compound	system	theory	remark	result
a-InGaZnO (In:Ga:Zn = 2:1:1)	O atom (bonded to 2 In and 1 Zn; to 2 In and 2 Zn without the defect; 3.30 Å from the defect) at an O vacancy (charge +2; the missing O was bonded to 1 In, 1 Ga and 2 Zn; nearest metals Zn at 1.9 Å, In at 2.4 Å, Zn at 2.8 Å, Ga at 2.8 Å and Ga at 3.6 Å)	DFT-r2SCAN	not checked against measurements; a learned potential made the glass; includes a lasting rearrangement of the glass; without the cell's charged background, about 0.2 eV higher per unit of positive charge; with the core hole its sign may differ	initial-state ΔBE(O 1s) vs. the O mean in the defect-free film -0.44 eV; O 1s binding energy shift in the initial-state approximation, relative to the same atom without the defect -0.56 eV
the gas-phase dissociation Al(MeCp)Me → Al(MeCp) + CH3	-	CCSD(T)//ωB97X-D3(BJ)	not checked against measurements	bond dissociation energy (BDE) at 0 K 1.01 eV
amorphous In2O3	In atom (bonded to 5 O and 1 H; to 6 O without the defect; 2.18 Å from the defect) at an O vacancy holding one H (charge +1; as H on metal; the missing O was bonded to 3 In; nearest metals In at 2.0 Å, In at 2.2 Å, In at 2.5 Å, In at 3.2 Å and In at 3.7 Å)	DFT-r2SCAN	such values missed their lab check, which had only other elements; a learned potential made the glass	¹¹⁵In quadrupolar coupling constant C_Q -174 MHz; EFG tensor asymmetry 0.50
decomposition of surface-bound CHOH to surface-bound HCO and hydrogen adatom on Mo(111)	-	optB88-vdW//rev-vdW-DF2	the same calculation in rev-vdW-DF2 missed its lab check	energy barrier for the surface reaction from the adsorbed initial state 0.43 eV
gaseous RhH(chd)⁺	doublet, rearranged, cation of: (1,3-cyclohexadiene)hydridorhodium	ωB97X-D3(BJ)	-	ZPVE 3.730 eV
clean copper (111) surface	reaction Ru(EtCp)2 → Ru(EtCp)* + EtCp* (Ru(EtCp)2 = bis(ethylcyclopentadienyl)ruthenium) at a full inhibitor layer of CF3COOH (bound by CF3COOH → C2O2F3* + ½ H2; 6.1 per nm²), less one molecule per cell,, 1.48 nm² cell	optB88-vdW//r²SCAN+rVV10	not checked against measurements; a surface atom is drawn up, over an unknown barrier; from a constrained structure, not a true saddle; the inhibitors move aside, over an unknown barrier	energy of the transition state with respect to the separated reactants 2.70 eV; ΔETS, inhibited minus uninhibited surface, each at its best site 2.92 eV
gaseous SiH2FI	name: fluoroiodosilane	B2GP-PLYP-D3(BJ)//ωB97X-D3(BJ)	-	vertical ionization energy 10.05 eV; adiabatic ionisation energy 9.69 eV
water-induced Si–O bond scission in aqueous Si(OSiH₃)₂Cl-OSiH₃ (a molecular model of SiO₂)	3 further explicit waters, in pure water, associative path	LC-ωPBE-D3(BJ)/SMD//B3LYP-D4	this method missed its lab check	free energy of the Si–O bond-breaking transition state TS4 relative to the isolated reactants at 25 °C 59.6 kJ/mol; Gibbs free energy change from the separated reactants to the product complex at 25 °C 27.5 kJ/mol